Computed values

Fd-3m Ge(110)/P63/mmc AgCoO2(10-10) interface by r2SCAN+rVV10 -> interface separation energy 1.32 J m-2, shortest interfacial contact distance 1.90 Å, potential step due to the interface dipole -0.0687 eV
Pm-3m K3AuO(110) on F-43m InP(110) by r2SCAN+rVV10 -> interface separation energy 0.292 J m-2, shortest interfacial contact distance 3.14 Å, potential step due to the interface dipole -2.17 eV
Li(110)/anti-CdI2-type Ta2C(01−11) by r2SCAN+rVV10 -> work of interfacial separation per unit area 2.13 J m-2, work of adhesion (capped at twice the metal surface energy) 1.10 J m-2, wetting angle 0 deg, interlayer distance at the interface 2.15 Å
stack of two VPS4 monolayers by r2SCAN+rVV10 (remark: this method failed a lab check: work of separation) -> separation work 0.250 J m-2